Ti2GaC MAX phase in #194, compare: mixture by DFT (PBEsol) => volume V from the PBE functional revised for solids (PBEsol) 13.34 Å³ per atom, formation energy calculated with the PBEsol functional -0.825 eV/atom
Sc4Rh7Ge6 in Im-3m, compare: mixture by DFT (PBEsol) => volume V from the PBE functional revised for solids (PBEsol) 15.47 Å³ per atom, formation energy calculated with the PBEsol functional -0.977 eV/atom
Ba3MoO6 in #14, compare: mixture by DFT (PBEsol) => volume V from the PBE functional revised for solids (PBEsol) 16.47 Å³ per atom, formation energy calculated with the PBEsol functional -2.639 eV/atom
LiCuO2 in #12, compare: structure by DFT (PBEsol) => volume V from the PBE functional revised for solids (PBEsol) 9.32 Å³ per atom, formation energy calculated with the PBEsol functional -1.134 eV/atom